Computed values

compound	symmetry	case	functional	result
BaTb2ZnO5	Pnma	-	r²SCAN	static dielectric constant ε0 19.4
TlHf2N3	R-3m	-	r2SCAN+rVV10	flat-surface solar absorptance 65 %; Q_LSP (−ε′/ε″) at 633 nm 0.00; power reflection coefficient at 633 nm 21 %
Na3AgHf2O6	C2/m	temperature: 300	r²SCAN	4-phonon to total scattering rate ratio for heat-carrying modes (phonon BTE, r2SCAN, 300 K) 25 %; phonon mean free path at which the normalized cumulative κL reaches 0.5 (BTE with r2SCAN, T = 300 K) 9.2 nm
HfSnN2	P4/nmm	-	HSE06	calculated bandgap energy 0.80 eV
RbRhP	P4/nmm	-	phonons alone in r2SCAN, at 300 K	electron MFP at 300 K from r²SCAN 15.0 nm
HfCuSiAs	P4/nmm	-	r2SCAN, from the Fermi surface	mean plasma energy ħω_p 3.56 eV
Ruddlesden–Popper Li2SrNb2O7	Cmcm	-	HSE06	magnetic moment 0.00 Bohr magnetons per atom
Li8SnO6	R-3	-	r²SCAN	hole effective mass in the heaviest direction 5.99 m0; energy separation between the highest and second-highest valence bands at the VBM k-point 0.22 eV; minimum energy separation to the next conduction band for states near the CBM 3.50 eV; minimum splitting between the top two valence bands near the VBM 0.00 eV